First-principles data

We ran r2SCAN+rVV10 on the band of the bend of NH bonded to two Hf and Mo (the lower in wavenumber of 2 such; one mode per cell) at the reacting site after the step N-H* + MoO2Cl2 → N-MoO2Cl* + HCl on aminated monoclinic HfO<sub>2</sub>(001) with surface densities of 3.8 bridging NH<sub>2</sub>/nm² and 3.8 bridging OH/nm² (1.1 nm² per periodic cell) (remark: not checked against measurements; the product may have lower forms) and found that its infrared intensity (per cell, field normal to the surface) is 0.1 km/mol.